DFT results

1. cyclo-C(O)CH₂CH₂CHCHCH₂CH₂CH adsorption structure on Pt(111): rev-vdW-DF2 shortest O–Pt bond length between adsorbate and surface 2.12 angstrom, shortest C–Pt bond length between adsorbate and surface 2.11 angstrom, r(O–C) within the adsorbate 1.26 angstrom, length of the longest C-C bond within the adsorbed species 1.55 angstrom